DFT results

r2SCAN meta-GGA predicts that an added hydrogen atom in amorphous Ta4N (in one cell, at the highest saddle of the easiest endless path, with nearby atoms Ta 1.79, Ta 1.92, Ta 1.98, N 2.04 Å away) (remark: a learned potential made the glass) has a QTAIM charge on H of -0.64 e, an approx. partial volume V_H of 2.3 Å^3 and a maximum host-atom displacement d_max (found for tantalum) of 0.09 Å.

r2SCAN meta-GGA predicts that decohesion at a (111) layer of interstitial hydrogen atoms in metallic rhodium (Rh) (Fm-3m, cubic) (31.98 H nm⁻² = 2 H per 2D primitive cell, cell charge q = 0, layer spacing d = 2.19 Å at the cut, H-bearing surface relaxed after cleavage) has a net Bader charge of hydrogen of -0.14 e, a nearest H–Rh separation of 1.828 Å and a H height above the topmost host atom of 0.97 Å.

r2SCAN meta-GGA predicts that H_O (one H on an O site) in amorphous Ga-Sn-Zn oxide with Ga:Sn:Zn = 1:2:4 (charge: 0, H–Zn bond: 1.62 Å, H–Ga bond: 1.65 Å, nearest O to H: 2.61 Å) (remark: a learned potential made the glass) has a Bader charge of the hydrogen atom of -0.46 e.

r2SCAN meta-GGA gives a H interstitial defect in cobalt (Co) (Fm-3m, cubic) (108-atom host supercell) a net Bader charge of hydrogen of -0.33 e, a nearest H–Co separation of 1.80 Å, a number of atoms in the first coordination shell around H of 6, a relaxation volume of 2.3 Å^3 and an average principal value of the force-dipole tensor of 3.0 eV.